formula	symmetry	system	theory	remark	result
Ba2PdGe	R3m	(11-20) surface, 6.7 Å film	HSE06	doubtful: it includes the strain energy of another functional's geometry	surface energy 0.55 J/m2
ordered MoS1.4Se0.2Te0.4	Cm	-	rev-vdW-DF2	doubtful: it includes the strain energy of another functional's geometry	energy of formation -0.85 eV/atom
Ti3Se4	P63/m	Re dopant on a Ti site (Re_Ti), 1 in every 12 substituted	r²SCAN	-	density of states within about 0.4 eV of the Fermi level 0.604 states/eV per atom
HfV6P4	P-6m2	neutral Hf-on-V antisite (4-fold site), 33-atom cell	r2SCAN+SOC	-	density of states within about 0.4 eV of the Fermi level 0.765 states/eV per atom
MgPbS2(100)	C2/m	14.0 Å thick	r2SCAN+rVV10	-	ionization energy 4.49 eV
V8Au(100)	I4/mmm	17.7 Å thick	r²SCAN	doubtful: a missing or small moment may come from starting with too little spin, or none	surface energy 3.00 J/m2
Ti2Nb2CN3	P4mm	neutral Nb vacancy (next to 4 C and 2 N), 32-atom cell, from the pure elements	SCAN+rVV10	doubtful: it includes the strain energy of another functional's geometry	defect formation energy 3.36 eV
K5AuBi2	R-3m	neutral K vacancy (next to 6 Bi and 8 K), 32-atom cell	optPBE-vdW	doubtful	net spin moment of the cell 0.972 μB
La2Sc2Sb2P(100)	I4/mmm	4.8 Å thick	PBEsol	-	density of states within about 0.2 eV of the Fermi level 1.179 states/eV per atom
Y2Sc2Ge2N(100)	I4/mmm	4.3 Å thick	PET-OMAD-S (machine-learned potential)	-	surface energy 1.28 J/m2
Al5NP4	I-4	neutral P vacancy, 30-atom cell, from the pure elements	r²SCAN	-	defect formation energy 4.14 eV
MgPd5Ag4(110)	P4/mmm	4.5 Å thick	HISS	-	density of states within about 0.2 eV of the Fermi level 0.172 states/eV per atom